YFe2P2 (I4/mmm)
functional: r²SCAN
bulk resistivity times mean free path along the axis where the product is largest: 28.3 ×10⁻¹⁶ Ω m²

Rb2CmO3 (C2/m)
functional: r²SCAN
bulk resistivity times mean free path along the axis where the product is largest: 107 ×10⁻¹⁶ Ω m²
degree of transport spin polarisation: 100 %

LaAgAu2 (Pmmn)
functional: r²SCAN
bulk resistivity times mean free path along the axis where the product is largest: 29.0 ×10⁻¹⁶ Ω m²

ScZr2Cu3 (Cmmm)
functional: r²SCAN
bulk resistivity times mean free path along the axis where the product is largest: 17.4 ×10⁻¹⁶ Ω m²
degree of transport spin polarisation: -31 %

PtVTe2 (P21/c)
functional: r2SCAN+rVV10
bulk resistivity times mean free path along the axis where the product is largest: 147 ×10⁻¹⁶ Ω m²

Ca2ScPt3Ge4 (P-4m2)
functional: r²SCAN
bulk resistivity times mean free path along the axis where the product is largest: 25.6 ×10⁻¹⁶ Ω m²

YPdAl3 (Pnma)
functional: r²SCAN
bulk resistivity times mean free path along the axis where the product is largest: 52.7 ×10⁻¹⁶ Ω m²

FeRu6Al5 (Immm)
functional: r²SCAN
bulk resistivity times mean free path along the axis where the product is largest: 18.4 ×10⁻¹⁶ Ω m²

BaPtCuAl5 (Imm2)
functional: r²SCAN
bulk resistivity times mean free path along the axis where the product is largest: 21.7 ×10⁻¹⁶ Ω m²

Sr2Pt4GaSi3 (P-4m2)
functional: r²SCAN
bulk resistivity times mean free path along the axis where the product is largest: 31.6 ×10⁻¹⁶ Ω m²

La8AuSn2 (C2/m)
functional: r²SCAN
bulk resistivity times mean free path along the axis where the product is largest: 43.4 ×10⁻¹⁶ Ω m²

Ti2PdSi2 (C2/m)
functional: r²SCAN
bulk resistivity times mean free path along the axis where the product is largest: 27.7 ×10⁻¹⁶ Ω m²